Simulation summary

Q: What does r²SCAN+U give for Ni3CoF8 (space group C222) (temperature: 300 K)?
A: The frequency below which heat is carried in 100 nm grains (50%) is 73 cm-1 and the frequency below which heat is carried in 100 nm grains (90%) is 191 cm-1.

Q: What does r²SCAN+SOC give for hole transport in Al2CTe (space group I-42d) (remark: The undoped crystal's own electrons and holes change the coefficient by 10 μV/K or more up to 10¹⁸ per cm³ at 900 K, and the second set's often at heavier doping and lower temperature too. Those values hang on the gap, and on giving electrons and holes the same relaxation time. r2SCAN usually makes a gap too narrow. HSE06 gives these bands a gap of 1.26 eV)?
A: The highest power factor over relaxation time (300 K) is 20 ×10¹⁰ W/(m K² s), the highest power factor over relaxation time (600 K) is 51 ×10¹⁰ W/(m K² s) and the highest power factor over relaxation time (900 K) is 77 ×10¹⁰ W/(m K² s).

Task: estimate the r²SCAN result for SrTiGe2O7 (space group C2).
Answer: electronic permittivity 3.94, ionic permittivity 12.8, refractive index 1.98, birefringence 0.049, reflectance below the gap 0.109 and electronic polarisability 16.6 Å³ per formula unit

Q: What does r²SCAN give for TiNi2Cu (space group Pmmn)?
A: The mean phonon frequency (Ti) is 226 cm-1, the mean phonon frequency (Ni) is 190 cm-1 and the mean phonon frequency (Cu) is 188 cm-1.

Task: estimate the r²SCAN result for Ba4Ti11O26 (space group P1).
Answer: largest shear thickness coupling k2 2.0 %, largest clamped film e31f 1.01 C/m² and largest harvesting figure 3.5 GPa

Q: What does r²SCAN give for ordered Ba0.75Sr0.25MgF4 (space group Cm)?
A: The mean phonon frequency (Ba) is 103 cm-1, the mean phonon frequency (Sr) is 122 cm-1, the mean phonon frequency (Mg) is 353 cm-1 and the mean phonon frequency (F) is 269 cm-1.

Task: estimate the r²SCAN+U+rVV10 and HSE06 result for CoNSe (space group C2/m).
Answer: highest polar longitudinal frequency 264 cm-1

Task: estimate the HSE06 result for Ag2CdO4 (space group I4_1/a).
Answer: electronic permittivity 7.56, refractive index 2.75, birefringence 0.502, reflectance below the gap 0.218 and electronic polarisability 14.2 Å³ per formula unit

Task: estimate the r²SCAN result for CuRu2(P2O7)2 (space group P-1) (temperature: 300 K).
Answer: lattice thermal conductivity (a) 5.0 W/(m K), lattice thermal conductivity (b) 5.1 W/(m K) and lattice thermal conductivity (c) 3.8 W/(m K)

Q: What does r²SCAN give for Tm2Ti2O7 (space group Fd-3m) (remark: without LO-TO splitting)?
A: The highest zone-center phonon is 802 cm⁻¹.

Task: estimate the PBEsol+SOC result for Y4PtGa12 (space group Im-3m).
Answer: phonon energy below which half of the resistivity at 77 K lies 14 meV

Q: What does HSE06+SOC give for n-type conduction in diamond-cubic Ge?
A: The Seebeck coefficient at 900 K (doping 1e+18 per cm³) is -435 μV/K, the Seebeck coefficient at 900 K (doping 1e+19 per cm³) is -380 μV/K, the Seebeck coefficient at 900 K (doping 1e+20 per cm³) is -201 μV/K and the Seebeck coefficient at 900 K (doping 1e+21 per cm³) is -94 μV/K.